Calculated properties

formula	space group	theory	result	lab value
RhIn3	P42/mnm	r2SCAN	density 8.37 g/cm³; energy above competing phases -47 meV/atom; cohesive energy 3.55 eV/atom; states at Fermi level 0.19 per eV per atom	-
Ba-Mg-Sn-Bi compound BaMgSnBi	No. 139	r2SCAN+rVV10	density 6.08 g/cm³; energy above competing phases 104 meV/atom; cohesive energy 3.18 eV/atom; states at Fermi level 0.30 per eV per atom	-
WOSCl	C2	r2SCAN+rVV10	density 5.80 g/cm³; energy above competing phases 14 meV/atom; cohesive energy 5.36 eV/atom	-
calcium thorium phosphide (CaThP<sub>2</sub>)	No. 166	r2SCAN+rVV10	density 5.45 g/cm³; energy above competing phases -39 meV/atom; cohesive energy 5.54 eV/atom	-
thallium(I) hexafluorosilicate	No. 225	r2SCAN	density 6.08 g/cm³; energy above competing phases -53 meV/atom; cohesive energy 4.44 eV/atom	density 5.72 g/cm³
thallium bismuth oxide (Tl<sub>5</sub>BiO<sub>4</sub>)	No. 12	optB86b-vdW	density 10.16 g/cm³; energy above competing phases 45 meV/atom	-
Mg-Ni-Cu compound MgNiCu<sub>4</sub>	No. 65	r2SCAN	density 7.73 g/cm³; cohesive energy 3.68 eV/atom; states at Fermi level 0.323 per eV per atom	-
CsGaSe2-mC16	C2/c	r2SCAN+rVV10	density 4.50 g/cm³; energy above competing phases 24 meV/atom; cohesive energy 3.46 eV/atom	-
NaBCl<sub>4</sub>	No. 88	r2SCAN	density 1.93 g/cm³; cohesive energy 3.47 eV/atom	-
Nb-Pd compound Nb<sub>8</sub>Pd	No. 69	r2SCAN+rVV10	density 8.98 g/cm³; energy above competing phases 18 meV/atom; cohesive energy 6.59 eV/atom; states at Fermi level 1.08 per eV per atom	-
indium(II) telluride	No. 12	r2SCAN+rVV10	density 5.78 g/cm³; energy above competing phases 46 meV/atom; cohesive energy 2.97 eV/atom	InTe (tetragonal, I4/mcm): density 6.29 g/cm³
Yb-Cd-Sn compound YbCdSn	No. 189	r2SCAN	density 8.70 g/cm³; energy above competing phases -73 meV/atom; cohesive energy 2.69 eV/atom; states at Fermi level 0.17 per eV per atom	-